Simulation summary

Task: estimate the HSE06+rVV10 on r2SCAN+rVV10 geometries result for one Zn atom on free-standing monolayer h-BN with a four-atom hole (one B and its three neighbours) (remark: the same calculation in r2SCAN+rVV10 missed its lab check).
Answer: depth of the deepest binding site below the free-atom energy (positive if bound) 0.19 eV, relative energy of the permeation transition state (reference: isolated atom) 1.87 eV, energy at the most stable site relative to an adatom on the pristine sheet -0.05 eV and energy relative to an adatom on the pristine sheet at the transition state for passing through 2.01 eV

Q: What does r2SCAN give for the W_Cu + H_i defect complex in Cu (copper) (Fm-3m, cubic) (108-site supercell, pair separation 1.88 Å, 4 common host neighbors, H coordinated by 5 Cu) (remark: not checked against measurements)?
A: The E_b (positive if bound) is 0.142 eV.

Q: What does HSE06+rVV10 on r2SCAN+rVV10 geometries give for a single Pd atom adsorbed on unsupported monolayer h-BN with an O-substituted B vacancy (3 rim sites occupied by O) (remark: the same calculation in r2SCAN+rVV10 missed its lab check)?
A: The depth of the deepest binding site below the free-atom energy (positive if bound) is 1.01 eV, the relative energy of the permeation transition state (reference: isolated atom) is 1.67 eV, the energy at the most stable site relative to an adatom on the pristine sheet is -0.02 eV and the energy relative to an adatom on the pristine sheet at the transition state for passing through is 2.66 eV.

Q: What does RPBE on r2SCAN+rVV10 geometries give for Al adatom on a free-standing 1H-WS2 monolayer with a nearest-neighbour S divacancy in the top layer (remark: the same calculation in r2SCAN+rVV10 missed its lab check)?
A: The depth of the deepest binding site below the free-atom energy (positive if bound) is 1.78 eV, the relative energy of the permeation transition state (reference: isolated atom) is 1.58 eV, the energy at the most stable site relative to an adatom on the pristine sheet is -1.27 eV and the energy relative to an adatom on the pristine sheet at the transition state for passing through is 2.09 eV.

Task: estimate the RPBE on r2SCAN+rVV10 geometries result for one Cu atom on free-standing single-layer h-BN with one missing B atom, under 6% biaxial tensile strain (remark: the same calculation in r2SCAN+rVV10 missed its lab check).
Answer: depth of the deepest binding site below the free-atom energy (positive if bound) 5.79 eV, relative energy of the permeation transition state (reference: isolated atom) -5.58 eV, energy at the most stable site relative to an adatom on the pristine sheet -5.78 eV and energy relative to an adatom on the pristine sheet at the transition state for passing through -5.58 eV

Q: What does r2SCAN+rVV10 give for single Ru atom on unsupported 1H-phase MoSe2 monolayer with a pore left by removing one Mo and its full shell of six Se (remark: this method missed its lab check; includes a lasting relaxation of the sheet; the empty opening is metastable; a lower state that displaces an atom of the sheet isn't counted)?
A: The depth of the deepest binding site below the free-atom energy (positive if bound) is 6.55 eV, the energy at the most stable site relative to bulk Ru is 0.13 eV and the energy at the most stable site relative to an adatom on the pristine sheet is -4.08 eV.

Q: What does RPBE-D3(0) on r2SCAN+rVV10 geometries give for one Cl atom + free-standing SV graphene (one C vacancy) (remark: barely checked against measurements)?
A: The E(host) + E(free atom) − E(host + atom) at the lowest-energy site is 3.17 eV and the energy relative to ½ Cl2 (at its deepest site) is -1.87 eV.

Task: estimate the rev-vdW-DF2 on r2SCAN+rVV10 geometries result for Nb (single atom) / free-standing pristine 1L GaSe (remark: the same calculation in r2SCAN+rVV10 missed its lab check).
Answer: depth of the deepest binding site below the free-atom energy (positive if bound) 4.34 eV

Q: What does PBEsol on rescaled r2SCAN geometries give for a pair of hydrogen and nitrogen interstitials in Ta (tantalum) (Im-3m, cubic) (108-site supercell, H–N distance 2.57 Å, 2 shared host neighbors, H coordinated by 4 Ta and N by 6 Ta) (remark: not checked against measurements)?
A: The E_b (positive if bound) is -0.083 eV.

Q: What does rev-vdW-DF2 on r2SCAN+rVV10 geometries give for one K atom on free-standing monolayer graphene with a single-hexagon pore of six missing atoms (remark: the same calculation in r2SCAN+rVV10 missed its lab check)?
A: The depth of the deepest binding site below the free-atom energy (positive if bound) is 3.34 eV, the relative energy of the permeation transition state (reference: isolated atom) is -3.21 eV, the energy at the most stable site relative to an adatom on the pristine sheet is -2.09 eV and the energy relative to an adatom on the pristine sheet at the transition state for passing through is -1.96 eV.

Task: estimate the rev-vdW-DF2 on r2SCAN+rVV10 geometries result for a single Mo atom on unsupported pristine monolayer hexagonal BN at 6% equibiaxial tensile strain (remark: the same calculation in r2SCAN+rVV10 missed its lab check).
Answer: depth of the deepest binding site below the free-atom energy (positive if bound) 0.32 eV and relative energy of the permeation transition state (reference: isolated atom) 2.34 eV

Task: estimate the rev-vdW-DF2 on r2SCAN+rVV10 geometries result for one Li atom on free-standing monolayer 1H-MoS2 with Nb in place of one Mo (remark: the same calculation in r2SCAN+rVV10 missed its lab check).
Answer: depth of the deepest binding site below the free-atom energy (positive if bound) 3.64 eV, relative energy of the permeation transition state (reference: isolated atom) 1.94 eV, energy at the most stable site relative to an adatom on the pristine sheet -1.92 eV and energy relative to an adatom on the pristine sheet at the transition state for passing through 3.66 eV

Q: What does RPBE on r2SCAN+rVV10 geometries give for one Sn atom on free-standing graphene with a Stone-Wales defect (remark: the same calculation in r2SCAN+rVV10 missed its lab check)?
A: The depth of the deepest binding site below the free-atom energy (positive if bound) is 0.72 eV, the relative energy of the permeation transition state (reference: isolated atom) is 5.83 eV, the energy at the most stable site relative to an adatom on the pristine sheet is -0.75 eV and the energy relative to an adatom on the pristine sheet at the transition state for passing through is 5.80 eV.

Task: estimate the RPBE on r2SCAN+rVV10 geometries result for one Ir atom on free-standing monolayer 1H-WSe2 with one Se vacancy in the upper face (remark: the same calculation in r2SCAN+rVV10 missed its lab check).
Answer: depth of the deepest binding site below the free-atom energy (positive if bound) 4.81 eV, relative energy of the permeation transition state (reference: isolated atom) -1.65 eV, energy at the most stable site relative to an adatom on the pristine sheet -2.97 eV and energy relative to an adatom on the pristine sheet at the transition state for passing through 0.20 eV

Task: estimate the RPBE on r2SCAN+rVV10 geometries result for W single atom + V_S(top) + V_S(bottom), nearest pair, in free-standing 1T-PtS2 monolayer (remark: the same calculation in r2SCAN+rVV10 missed its lab check; the empty opening is metastable; a lower state that displaces an atom of the sheet isn't counted).
Answer: depth of the deepest binding site below the free-atom energy (positive if bound) 5.87 eV

Task: estimate the r2SCAN+rVV10 result for single Ti atom on freestanding pristine graphene (remark: this method missed its lab check).
Answer: depth of the deepest binding site below the free-atom energy (positive if bound) 1.50 eV, relative energy of the permeation transition state (reference: isolated atom) 5.22 eV, energy at the most stable site relative to bulk Ti 3.37 eV and energy relative to bulk Ti at the transition state for passing through 10.09 eV

Q: What does HSE06+rVV10 on r2SCAN+rVV10 geometries give for one Sr atom on free-standing monolayer h-BN with a six-atom hole (one ring) whose 6 rim atoms each carry one H (remark: the same calculation in r2SCAN+rVV10 missed its lab check)?
A: The depth of the deepest binding site below the free-atom energy (positive if bound) is 0.23 eV, the relative energy of the permeation transition state (reference: isolated atom) is 1.60 eV, the energy at the most stable site relative to an adatom on the pristine sheet is 0.01 eV and the energy relative to an adatom on the pristine sheet at the transition state for passing through is 1.83 eV.

Task: estimate the rev-vdW-DF2 on r2SCAN+rVV10 geometries result for single Al atom on a suspended 1T-PtSe2 monolayer containing a single Pt vacancy (remark: the same calculation in r2SCAN+rVV10 missed its lab check; a much deeper state that heals the lattice may be missing; a lower state that displaces an atom of the sheet isn't counted).
Answer: depth of the deepest binding site below the free-atom energy (positive if bound) 4.23 eV and energy at the most stable site relative to an adatom on the pristine sheet -2.35 eV

Task: estimate the RPBE-D3(0) on r2SCAN+rVV10 geometries result for one H atom on free-standing pristine hexagonal bilayer SiO2 (remark: barely checked against measurements).
Answer: E(host) + E(free atom) − E(host + atom) at the lowest-energy site 0.12 eV and energy relative to ½ H2 (at its deepest site) 2.16 eV

Task: estimate the r2SCAN+rVV10 result for single Pt atom on freestanding pristine monolayer MoTe2 in the 1H phase (remark: this method missed its lab check).
Answer: depth of the deepest binding site below the free-atom energy (positive if bound) 4.12 eV, relative energy of the permeation transition state (reference: isolated atom) -2.70 eV, energy at the most stable site relative to bulk Pt 1.99 eV and energy relative to bulk Pt at the transition state for passing through 3.41 eV

Task: estimate the r2SCAN+rVV10 result for one In atom on a perfect, vacancy-free 1T-SnS2 ML sheet (freestanding) (remark: this method missed its lab check).
Answer: depth of the deepest binding site below the free-atom energy (positive if bound) 2.49 eV and energy at the most stable site relative to bulk In 0.15 eV

Task: estimate the HSE06+rVV10 on r2SCAN+rVV10 geometries result for one Mn atom on free-standing monolayer 1T-SnS2 with two S vacancies, one in each face and as close as they can be (remark: the same calculation in r2SCAN+rVV10 missed its lab check; a lower state that displaces an atom of the sheet isn't counted).
Answer: depth of the deepest binding site below the free-atom energy (positive if bound) 3.45 eV and energy at the most stable site relative to an adatom on the pristine sheet -0.62 eV

Q: What does RPBE on r2SCAN+rVV10 geometries give for one Pt atom on free-standing single-layer trigonal-prismatic (1H) MoS2 with one top-face S vacancy, at 2% biaxial tensile strain (remark: the same calculation in r2SCAN+rVV10 missed its lab check)?
A: The depth of the deepest binding site below the free-atom energy (positive if bound) is 4.77 eV, the relative energy of the permeation transition state (reference: isolated atom) is -0.11 eV, the energy at the most stable site relative to an adatom on the pristine sheet is -2.48 eV and the energy relative to an adatom on the pristine sheet at the transition state for passing through is 2.18 eV.

Q: What does r2SCAN give for a pair of hydrogen interstitials in Ru (ruthenium) (P6_3/mmc, hexagonal) (supercell of 96 sites, pair distance 3.47 Å, 1 shared host neighbour, each H with 6 neighbouring Ru) (remark: not checked against measurements)?
A: The E_b (positive if bound) is -0.015 eV.

Q: What does r2SCAN+rVV10 give for one W atom on free-standing single-layer trigonal-prismatic (1H) MoS2 with one top-face S vacancy, at 2% biaxial tensile strain (remark: this method missed its lab check)?
A: The depth of the deepest binding site below the free-atom energy (positive if bound) is 5.05 eV, the relative energy of the permeation transition state (reference: isolated atom) is -2.64 eV, the energy at the most stable site relative to bulk W is 3.31 eV, the energy relative to bulk W at the transition state for passing through is 5.72 eV, the energy at the most stable site relative to an adatom on the pristine sheet is -0.86 eV and the energy relative to an adatom on the pristine sheet at the transition state for passing through is 1.55 eV.

Task: estimate the HSE06+rVV10 on r2SCAN+rVV10 geometries result for one calcium atom on a free-standing graphene sheet with a 21.8° tilt boundary of 5- and 7-membered carbon rings (remark: the same calculation in r2SCAN+rVV10 missed its lab check).
Answer: depth of the deepest binding site below the free-atom energy (positive if bound) 1.78 eV, relative energy of the permeation transition state (reference: isolated atom) 8.51 eV, energy at the most stable site relative to an adatom on the pristine sheet -0.88 eV and energy relative to an adatom on the pristine sheet at the transition state for passing through 9.41 eV

Q: What does HSE06+rVV10 on r2SCAN+rVV10 geometries give for single Re atom on freestanding pristine monolayer WSe2 in the 1H phase (remark: the same calculation in r2SCAN+rVV10 missed its lab check; a second code binds it more weakly; a lower state that displaces an atom of the sheet isn't counted)?
A: The depth of the deepest binding site below the free-atom energy (positive if bound) is 2.01 eV.

Q: What does r2SCAN+rVV10 give for single Pt atom on suspended h-BN monolayer with a tetravacancy centred on one N whose 6 edge atoms are each terminated by one H (remark: this method missed its lab check)?
A: The depth of the deepest binding site below the free-atom energy (positive if bound) is 1.92 eV, the relative energy of the permeation transition state (reference: isolated atom) is -0.82 eV, the energy at the most stable site relative to bulk Pt is 4.19 eV, the energy relative to bulk Pt at the transition state for passing through is 5.29 eV, the energy at the most stable site relative to an adatom on the pristine sheet is -0.22 eV and the energy relative to an adatom on the pristine sheet at the transition state for passing through is 0.88 eV.

Q: What does rev-vdW-DF2 on r2SCAN+rVV10 geometries give for one Sb atom on free-standing pristine graphene (remark: the same calculation in r2SCAN+rVV10 missed its lab check)?
A: The depth of the deepest binding site below the free-atom energy (positive if bound) is 0.18 eV and the relative energy of the permeation transition state (reference: isolated atom) is 10.97 eV.

Task: estimate the rev-vdW-DF2 on r2SCAN+rVV10 geometries result for an Na adatom on suspended graphene with a V_4 vacancy (a C atom plus its three nearest neighbours) (remark: the same calculation in r2SCAN+rVV10 missed its lab check).
Answer: depth of the deepest binding site below the free-atom energy (positive if bound) 2.35 eV, relative energy of the permeation transition state (reference: isolated atom) -1.49 eV, energy at the most stable site relative to an adatom on the pristine sheet -1.64 eV and energy relative to an adatom on the pristine sheet at the transition state for passing through -0.78 eV

Q: What does RPBE on rescaled r2SCAN geometries give for the Pt–Pt solute pair (both atoms on Ni lattice sites) in NiSi (nickel monosilicide) (Pnma, orthorhombic) (MnP-type, supercell with 96 lattice sites, 2.82 Å apart after relaxation, sites 2.69 Å apart in the perfect lattice, 2 host neighbours in common) (remark: not checked against measurements)?
A: The E_b (positive if bound) is -0.023 eV.

Task: estimate the rev-vdW-DF2 on r2SCAN+rVV10 geometries result for single Cs adatom on a free-standing h-BN monolayer containing a single B vacancy (remark: the same calculation in r2SCAN+rVV10 missed its lab check).
Answer: depth of the deepest binding site below the free-atom energy (positive if bound) 4.23 eV, relative energy of the permeation transition state (reference: isolated atom) 3.39 eV, energy at the most stable site relative to an adatom on the pristine sheet -3.93 eV and energy relative to an adatom on the pristine sheet at the transition state for passing through 3.69 eV